Calculated properties

alpha-Li3BN2 / diffusion Monte Carlo on cohesion (with LDA's fixed nodes) / cohesive energy by diffusion Monte Carlo: 4.39 eV per atom
alpha-LiAlO2 (R-3m) / diffusion Monte Carlo on cohesion (with LDA's fixed nodes) / cohesive energy by diffusion Monte Carlo: 5.68 eV per atom
Ca3BN3 (P4/mmm) / diffusion Monte Carlo on cohesion (with LDA's fixed nodes) / cohesive energy by diffusion Monte Carlo: 4.89 eV per atom
ScCl3 (C2/m) / diffusion Monte Carlo on cohesion (with LDA's fixed nodes) / cohesive energy by diffusion Monte Carlo: 4.43 eV per atom; vs experiment: ScCl3 (R-3): cohesive energy 4.45 eV per atom (heats of formation)
CaP2 (Pna21) / diffusion Monte Carlo on cohesion (with LDA's fixed nodes) / cohesive energy by diffusion Monte Carlo: 3.55 eV per atom
orthorhombic perovskite CaZrO3 / diffusion Monte Carlo on cohesion (with LDA's fixed nodes) / cohesive energy by diffusion Monte Carlo: 6.77 eV per atom
CaBeSi2As4 (I-4) / diffusion Monte Carlo on cohesion (with LDA's fixed nodes) / cohesive energy by diffusion Monte Carlo: 3.49 eV per atom
MgS2O7 (P-1) / diffusion Monte Carlo on cohesion (with LDA's fixed nodes) / cohesive energy by diffusion Monte Carlo: 4.44 eV per atom
Mg3TeO6 (R-3) / diffusion Monte Carlo on cohesion (with LDA's fixed nodes) / cohesive energy by diffusion Monte Carlo: 4.60 eV per atom
Al2GeTe (I-42d) / diffusion Monte Carlo on cohesion (with LDA's fixed nodes) / cohesive energy by diffusion Monte Carlo: 3.58 eV per atom
Li2BaSiS4 (I-42m) / diffusion Monte Carlo on cohesion (with LDA's fixed nodes) / cohesive energy by diffusion Monte Carlo: 4.36 eV per atom
Mg2Al2S5 (P-3m1) / diffusion Monte Carlo on cohesion (with LDA's fixed nodes) / cohesive energy by diffusion Monte Carlo: 4.26 eV per atom
Cs2Ba2O3 (P21/c) / diffusion Monte Carlo on cohesion (with LDA's fixed nodes) / cohesive energy by diffusion Monte Carlo: 3.93 eV per atom
Rb2Na(CO3)F (C2) / diffusion Monte Carlo on cohesion (with LDA's fixed nodes) / cohesive energy by diffusion Monte Carlo: 4.60 eV per atom
Rb2Ba(CO3)2 (R-3m) / diffusion Monte Carlo on cohesion (with LDA's fixed nodes) / cohesive energy by diffusion Monte Carlo: 5.34 eV per atom
(BrOF2)(PF6) (Pna21) / diffusion Monte Carlo on cohesion (with LDA's fixed nodes) / cohesive energy by diffusion Monte Carlo: 3.01 eV per atom
LiSiB (P63mc) / diffusion Monte Carlo on cohesion (with LDA's fixed nodes) / cohesive energy by diffusion Monte Carlo: 4.16 eV per atom
Ba2MgTe3 (Pnma) / diffusion Monte Carlo on cohesion (with LDA's fixed nodes) / cohesive energy by diffusion Monte Carlo: 3.91 eV per atom
Ba6ZrS8 (Fm-3m) / diffusion Monte Carlo on cohesion (with LDA's fixed nodes) / cohesive energy by diffusion Monte Carlo: 5.02 eV per atom
LiSrP (P63/mmc) / diffusion Monte Carlo on cohesion (with LDA's fixed nodes) / cohesive energy by diffusion Monte Carlo: 3.37 eV per atom
MgB4 (Pnma) / diffusion Monte Carlo on cohesion (with LDA's fixed nodes) / cohesive energy by diffusion Monte Carlo: 5.26 eV per atom
KPO3 (Pnma) / diffusion Monte Carlo on cohesion (with LDA's fixed nodes) / cohesive energy by diffusion Monte Carlo: 5.02 eV per atom
wurtzite-derived BeSiN2 / diffusion Monte Carlo on cohesion (with LDA's fixed nodes) / cohesive energy by diffusion Monte Carlo: 5.87 eV per atom
Sr3Al3N5 (P-1) / diffusion Monte Carlo on cohesion (with LDA's fixed nodes) / cohesive energy by diffusion Monte Carlo: 4.871 eV per atom
beta-K3AlF6 / diffusion Monte Carlo on cohesion (with LDA's fixed nodes) / cohesive energy by diffusion Monte Carlo: 4.593 eV per atom
Ca2SeBr2 (P-3m1) / diffusion Monte Carlo on cohesion (with LDA's fixed nodes) / cohesive energy by diffusion Monte Carlo: 4.25 eV per atom
SiAsTe3 (R-3) / diffusion Monte Carlo on cohesion (with LDA's fixed nodes) / cohesive energy by diffusion Monte Carlo: 2.96 eV per atom
AlSiTe (R-3m) / diffusion Monte Carlo on cohesion (with LDA's fixed nodes) / cohesive energy by diffusion Monte Carlo: 3.894 eV per atom
P (P63/mmc) / diffusion Monte Carlo on cohesion (with LDA's fixed nodes) / cohesive energy by diffusion Monte Carlo: 3.24 eV per atom; vs experiment: P (I-43m): cohesive energy 316.3 kJ/mol, or 3.278 eV per atom (298 K, atomization enthalpy of standard state)
wurtz-stannite Li2CdGeO4 / diffusion Monte Carlo on cohesion (with LDA's fixed nodes) / cohesive energy by diffusion Monte Carlo: 4.37 eV per atom
Sr(OH)F (P21/m) / diffusion Monte Carlo on cohesion (with LDA's fixed nodes) / cohesive energy by diffusion Monte Carlo: 4.75 eV per atom
Mg3N2 (Ia-3) / diffusion Monte Carlo on cohesion (with LDA's fixed nodes) / cohesive energy by diffusion Monte Carlo: 3.77 eV per atom; vs experiment: cohesive energy 442.96 kcal/mol (enthalpy of atomisation at 298.15 K)